Computed values

tetragonal CaPt3B in P4mm was studied in r²SCAN, where its heat of formation equals -0.78 eV atom⁻¹. orthorhombic ScTa3Ru4 in Pmmm was studied in r²SCAN, where its Bader partial charge averaged over Sc sites equals 1.54 e, its Bader partial charge averaged over Ta sites equals 1.19 e and its Bader partial charge averaged over Ru sites equals -1.28 e. Within r²SCAN, tetragonal TaPt6Ga in P4/mmm is found to have a compression modulus of 253 GPa. Within r2SCAN+U+rVV10, monoclinic FrV2Br6 in C2/m is found to have a magnetisation μ0M of 0.18 T and a spin polarization P at the Fermi energy of 100 %. Sr2Pd3Ga4Al in P-4m2 was studied in r²SCAN, where its Sr 4d contribution to N(EF) in states per eV per Sr atom equals 0.54, its Pd 4d contribution to N(EF) in states per eV per Pd atom equals 0.27, its Ga 4s contribution to N(EF) in states per eV per Ga atom equals 0.057, its Ga 4p contribution to N(EF) in states per eV per Ga atom equals 0.63 and its Al 3p contribution to N(EF) in states per eV per Al atom equals 0.33. orthorhombic PdRuO4 in Cmmm was studied in r²SCAN, where its minimum Ru–O interatomic distance equals 1.94 Å and its minimum Pd–O interatomic distance equals 2.00 Å. monoclinic Ag5AuSn in C2/c was studied in r²SCAN, where its Ag 4d contribution to N(EF) in states per eV per Ag atom equals 0.046, its Au 5d contribution to N(EF) in states per eV per Au atom equals 0.059, its Sn 5s contribution to N(EF) in states per eV per Sn atom equals 0.097 and its Sn 5p contribution to N(EF) in states per eV per Sn atom equals 0.59. trigonal YScS in P3m1 was studied in r²SCAN, where its average atomic basin volume of yttrium from Bader analysis equals 23.3 Å³, its average atomic basin volume of scandium from Bader analysis equals 21.2 Å³ and its average atomic basin volume of sulfur from Bader analysis equals 25.7 Å³. monoclinic CsTlAgTe2 in C2/m was studied in r2SCAN+rVV10, where its n(Cs 5p) per atom summed over filled states equals 6.0, its occupied Cs 5p band center relative to the Fermi level equals -9.33 eV, its n(Tl 6s) per atom summed over filled states equals 1.6, its occupied Tl 6s band center relative to the Fermi level equals -5.91 eV, its n(Tl 6p) per atom summed over filled states equals 1.5 and its n(Ag 4d) per atom summed over filled states equals 9.9. Within r²SCAN, rhombohedral NbV2C2 in R-3m is found to have a minimum V–C interatomic distance of 2.01 Å and a minimum Nb–C interatomic distance of 2.23 Å. monoclinic La6TeSe2S3 in C2/m was studied in r2SCAN+rVV10, where its spectral width of the hyperbolic regime equals 0.04 eV and its mean imaginary dielectric constant ε₂ due to interband transitions at wavelengths of 800 to 2500 nm equals 27. LaMg2H7 in P41212 was studied in HSE06, where its calculated energy band gap equals 3.44 eV. Within r²SCAN, tetragonal Y2RuSi2 in P4/mbm is found to have a zz component of the Y electric-field-gradient tensor in its principal axis system of 1.04 ×10²¹ V/m², an electric field gradient asymmetry η at the yttrium nucleus of 0.19, a zz component of the Ru electric-field-gradient tensor in its principal axis system of 7.39 ×10²¹ V/m², an electric field gradient asymmetry η at the ruthenium nucleus of 0.00, a size of the Ru NMR quadrupolar coupling CQ of 82.2 MHz and a maximum ruthenium nuclear quadrupole resonance (NQR) frequency of 24.7 MHz. rhombohedral GdCuO2 in R-3m was studied in r²SCAN, where its valence-band hole effective mass within the ab plane equals 3.1 m0 and its effective mass of holes in the c direction equals 4.4 m0. tetragonal EuSi2 in I41/amd was studied in r²SCAN, where its ħω_p equals 2.65 eV, its rms electron group velocity at EF equals 3.98 ×10⁵ m/s, its figure of merit ρ0λ equals 29.7 ×10⁻¹⁶ Ω m², its lowest free-carrier plasma energy equals 2.36 eV, its ωp,max equals 2.78 eV and its resistivity scaling figure of merit ρλ for the best axis equals 27.4 ×10⁻¹⁶ Ω m². Within r²SCAN, tetragonal VMnIrGa in I-4m2 is found to have an absorption cross section per unit volume of a small sphere in water from 400 to 700 nm of 11 μm²/μm³ and an absorption cross section per unit volume of a small sphere in water from 700 to 1350 nm of 4.3 μm²/μm³.